{"compound": "AgIn2", "space_group": "Fm-3m", "method": "PBEsol", "remark": "without LO-TO splitting", "highest optical phonon frequency at Γ [cm^-1]": 132}
{"compound": "NiPtTe₄", "space_group": "C2/m", "method": "rVV10", "wavenumber of the lowest-lying optical phonon at the Brillouin zone centre (negative if imaginary) [cm^-1]": 50.57}